DFT results

When an In atom (neighbours O at 2.10, 2.12, 2.14 and 2.23 Å; H at 1.81 Å; nearest metal Ga at 3.16 Å; 1.81 Å from the defect) at interstitial H (charge -1; as H on metal; nearest metals In at 1.8 Å, In at 2.1 Å, Zn at 2.9 Å, In at 3.4 Å and In at 3.5 Å) in low-density a-InGaZnO4 (ρ = 5.53 g/cm³) is calculated with r²SCAN (remark: such values missed their lab check, which had only other elements; a learned potential made the glass; usually not the lowest form at this charge), the ¹¹⁵In NQCC (C_Q) is -108 MHz and the η (EFG) is 0.50.